r2SCAN run on KNa3H2O2Cl2 in Pm finished: mean bond length at the K site for 4-fold coordination = 2.682 Å, mean bond length at the Na site for 4-fold coordination = 2.473 Å